DFT results

1. Al2Ga2BP5 (space group R3m), R3m order with 0% unlike pairs: GFN1-xTB (tight binding) (remark: doubtful: it includes the strain energy of another functional's geometry) energy per atom referenced to the R3m-ordered phase with 43% unlike pairs 19.11 meV/atom